Simulation summary

crystal	space group	system	theory	remark	result
intermetallic NiCu2	Fm-3m, #225	substitutional Co on the Ni site (Co_Ni), 1 out of 8	GGA-PBEsol	doubtful: it includes the strain energy of another functional's geometry	energy of substitution 0.8 eV
ZnHgSSe (11-20)	P3m1, #156	10.1 Å thick	MACE-MPA-0 (machine-learned potential)	-	surface energy per unit area 0.1 J m⁻²
InGaAl2N4 (indium gallium aluminum nitride)	P-42m, #111	neutral In vacancy (V_In), 32-atom supercell	GGA-PBE	-	computed largest energy gap near the Fermi level 0.998 eV
SnZnSi2O7	C2, #5	substitutional Ge on the Si site (Ge_Si), 1 out of 6	r2SCAN+rVV10	doubtful: it includes the strain energy of another functional's geometry	energy of substitution 3.7 eV